Compound	System	Method	Remark	E_a from the adsorbed state [eV]
hydroxylated (-111) surface of monoclinic ZrO2, with 4.5 bridging OH groups per nm²	reaction O-H* + HfCp(OMe)3 → O-Hf(C5H5)(OMe)2* + MeOH (HfCp(OMe)3 = (cyclopentadienyl)trimethoxohafnium), 1.33 nm² supercell	rev-vdW-DF2//r2SCAN+rVV10	r2SCAN+rVV10 missed its lab check on barriers; a lower path may exist; includes a rearrangement of the surface	1.02